Computed values

According to DFT-r2SCAN, Fe$_{3}$Ir$_{4}$(107) surface (I4/mmm) has a DFT-r2SCAN adsorption energy of atomic oxygen of -0.968 eV.
According to r²SCAN+rVV10, 2H-lanthanum dibromide has an interlayer slip barrier per unit area of 1.23 meV/Å².
At the DFT-r2SCAN level, the (100) surface of LaBi (Fm-3m) shows an adsorption energy of intact NH$_{3}$ (r²SCAN) of -0.84 eV.
At the r²SCAN+D4 level, Nb$_{5}$Se$_{2}$ (I4/mmm) shows an interlayer slip barrier per unit area of 6.36 meV/Å² and an interlayer slip barrier (harder-to-shear interface if there are two) of 6.36 meV/Å².
At the DFT-r2SCAN level, GdMg$_{2}$Au (Cmcm) shows a net spin moment of 0.00 Bohr magnetons per atom.
According to DFT-HSE06, La$_{3}$SnN$_{2}$ (Pmmn) has a computed energy gap of 0.00 eV.
At the DD-r²SCANH with spin-orbit coupling level, RbCuO$_{2}$ (Cmcm) shows a computed energy gap of 4.49 eV.
According to DFT-r2SCAN, Hf4GaN2 (P63/mmc) has a D$_{calc}$ of 12.46 g/cc, a signed distance to the hull of all other phases (positive above) of 70 meV/atom, a cohesive energy of 6.69 eV atom⁻¹ and a DOS at E$_{F}$ of 0.47 per eV per atom.